Computed values

- RuW7 (Im-3m), +1.6% uniaxial strain along [111]: CHGNet 0.3.0 (machine-learned potential) energy relative to the unstrained structure 2.441 meV per atom, longitudinal stress in uniaxial tension (+) or compression (−) 2.903 GPa